First-principles data

[DFT-PBE] Sn₂GeCSi₄O₁₆ in No. 5: mixing enthalpy with respect to C2 SnGeSi₂O₈ and C2 SnCSi₂O₈ = -3.486 meV atom⁻¹